TiNb2N3 [P-6m2], neutral Nb vacancy (site 3 of 3), 48-atom cell by DFT-PBEsol → density of states within about 0.4 eV of the Fermi level 0.363 states/eV per atom
Ga6Al2N7P [P3m1], As substituting for N (site 3 of 7), 14.3% As by DFT-PBEsol → density of states within about 0.4 eV of the Fermi level 0.118 states/eV per atom